Na2ErWO4(PO4) [Ibca] by r2SCAN meta-GGA -> ΔE$_{f}$ -2.78 eV per atom
Tl2PaBr4Cl2 [C2/m] by r²SCAN+rVV10 -> Pa magnetic moment 0.91 μ_B